## F-atom loss on electron ionization of gaseous TaFCl (products: TaCl⁺ + F + 2 e⁻)
CCSD(T)//ωB97X-D3(BJ) results
remark: not checked against measurements; a ground state's spin is unsure
0 K thermochemical threshold energy: 14.12 eV

## process e⁻ + Lu(OH)3 → Lu(OH)2 + OH⁻ (dissociative attachment, gas phase)
B2GP-PLYP-D3(BJ)//ωB97X-D3(BJ) results
remark: not checked against measurements
0 K thermochemical threshold energy: 3.38 eV

## the gas-phase dissociative ionization e⁻ + SiHClBrI → SiHClBr⁺ + I + 2 e⁻
B2GP-PLYP-D3(BJ)//ωB97X-D3(BJ) results
remark: not checked against measurements
0 K thermochemical threshold energy: 10.75 eV

## the gas-phase dissociative electron attachment e⁻ + W(PF3)3 → W(PF3)2 + PF3⁻
PBE0-D3(BJ)//ωB97X-D3(BJ) results
remark: not checked against measurements
0 K thermochemical threshold energy: 3.19 eV

## the gas-phase dissociative electron attachment e⁻ + SiEt4 → SiEt3 + C2H5⁻
PBE0-D3(BJ)//ωB97X-D3(BJ) results
remark: not checked against measurements
0 K thermochemical threshold energy: 3.97 eV

## gas-phase dissociative ionization e⁻ + BMe(OH) → B(OH) + CH3⁺ + 2 e⁻
CCSD(T)//ωB97X-D3(BJ) results
remark: not checked against measurements
0 K thermochemical threshold energy: 12.06 eV

## gas-phase dissociative electron attachment e⁻ + nBu → nPr + CH2⁻, parent molecule: butyl radical
r2SCAN-D4//ωB97X-D3(BJ) results
remark: not checked against measurements
0 K thermochemical threshold energy: 3.42 eV

## gas-phase dissociative electron attachment e⁻ + IrCp(CO)(py) → IrCp(py)⁻ (rearranged) + CO, py: pyridine
r2SCAN-D4//ωB97X-D3(BJ) results
remark: not checked against measurements
0 K thermochemical threshold energy: 1.39 eV

## the gas-phase dissociative ionization e⁻ + Sn(SiH3)2 → Sn(SiH3)⁺ + SiH3 + 2 e⁻
ωB97M-V//ωB97X-D3(BJ) results
remark: not checked against measurements
0 K thermochemical threshold energy: 9.33 eV

## O⁻ formation from gaseous VOF3 by electron-induced ion-pair dissociation, leaving VF3⁺
B2GP-PLYP-D3(BJ)//ωB97X-D3(BJ) results
remark: not checked against measurements
0 K thermochemical threshold energy: 14.89 eV

## gas-phase dissociative electron attachment e⁻ + SiEt(NMe2)2 → SiEt(NMe2)⁻ + NMe2
B2GP-PLYP-D3(BJ)//ωB97X-D3(BJ) results
remark: not checked against measurements
0 K thermochemical threshold energy: 2.41 eV

## gas-phase dissociative electron attachment e⁻ + GaMe(OAc) → Ga(OAc)⁻ + CH3
CCSD(T)//ωB97X-D3(BJ) results
remark: not checked against measurements
0 K thermochemical threshold energy: 1.06 eV

## dissociative (e,2e) reaction of gas-phase CHF3 leading to neutral CHF2 and the F⁺ ion
ωB97M-V//ωB97X-D3(BJ) results
0 K thermochemical threshold energy: 22.87 eV

## dissociative attachment of a free electron to Hf(CF3)Cl3 (gas phase, products Hf(CF3)Cl2⁻ and Cl)
B2GP-PLYP-D3(BJ)//ωB97X-D3(BJ) results
remark: not checked against measurements
0 K thermochemical threshold energy: 3.90 eV

## the gas-phase dissociative ionization e⁻ + Si(GeH3)Cl3 → Si(GeH3)Cl2 + Cl⁺ + 2 e⁻
r2SCAN-D4//ωB97X-D3(BJ) results
remark: not checked against measurements
0 K thermochemical threshold energy: 17.51 eV

## gas-phase ion-pair formation e⁻ + Zr(OiPr)3 → Zr(OiPr)2⁺ + OiPr⁻ + e⁻
r2SCAN-D4//ωB97X-D3(BJ) results
remark: not checked against measurements
0 K thermochemical threshold energy: 8.89 eV